Computed values

HISS run on interstitial O defect in the near-interface region of an amorphous Al2O3/bixbyite In2O3(001) stack, 0.0 Å into the amorphous Al2O3 from interface 2, bonded to 2 Al + 1 O at charge +2, bonded to 4 In at charge -2 (remark: one site in one model; a metastable level in HSE06; not converged with the cell's size; the same calculation in HSE06 missed its lab check) finished: transition level above valence band of bixbyite In2O3 (+2/+1) = 2.13 eV